sodium chloride (Fm-3m), decohesion between adjacent (211) planes
functional: r²SCAN
remark: this method missed its lab check; leaves out plastic flow and lattice trapping
Griffith fracture toughness K_Ic (min. over crack front orientations): 0.203 MPa m^0.5
maximum Griffith mode-I fracture toughness over crack-front directions: 0.207 MPa m^0.5

titanium dioxide (P4_2/mnm), decohesion between adjacent (100) planes, rutile structure
functional: r²SCAN
remark: this method missed its lab check; leaves out plastic flow and lattice trapping
Griffith fracture toughness K_Ic (min. over crack front orientations): 0.72 MPa m^0.5
maximum Griffith mode-I fracture toughness over crack-front directions: 0.74 MPa m^0.5

silica (P3_121), decohesion between adjacent (10-11) planes, alpha-quartz phase
functional: r²SCAN
remark: this method missed its lab check; the slab may have begun to change phase, so it may depend on the thickness; the indices depend on the axes' setting, which may be turned 180° about c from the usual one; leaves out plastic flow and lattice trapping
Griffith fracture toughness K_Ic (min. over crack front orientations): 0.453 MPa m^0.5
maximum Griffith mode-I fracture toughness over crack-front directions: 0.46 MPa m^0.5

nickel monosilicide (Pnma), decohesion between adjacent (001) planes, structure type MnP, cell edges c > a > b
functional: r²SCAN
remark: this method missed its lab check; leaves out plastic flow and lattice trapping
Griffith fracture toughness K_Ic (min. over crack front orientations): 0.91 MPa m^0.5
maximum Griffith mode-I fracture toughness over crack-front directions: 1.03 MPa m^0.5